Calculated properties

We ran SCAN+rVV10 on BaCa3Pd in Pm-3m and found that its ΔHf is -0.33 eV atom⁻¹.
When CrIr in P4/mmm is calculated with PET-OMat-S (machine-learned potential), the average volume per atom is 13.1 A^3/atom.